Calculations on SnTe3 in P4/mmm with r²SCAN+rVV10 yield a DOS near E<sub>F</sub> (about ±0.2 eV) of 0.466 states/eV per atom.

With PBEsol, we obtain for the (001) surface plane of hafnium chromium nitride Hf<sub>2</sub>CrN<sub>3</sub> in Immm (film thickness 9.2 Å) a DOS near E<sub>F</sub> (about ±0.2 eV) of 0.379 states/eV per atom, a DOS spin polarization near E<sub>F</sub> of 10.70 % and a largest on-site spin moment of 2.257 Bohr magnetons.